monoclinic ordered In0.6Al0.4P (No. 8), neutral phosphorus vacancy (site 3 of 5), simulation box of 30 atoms by revPBE+D3(BJ) (remark: doubtful) => net spin moment of the cell 1 μB
monoclinic BiSbSeTe2 (No. 10) by PET-OMAD-S+D3(BJ) (machine-learned potential) => bulk modulus 45 GPa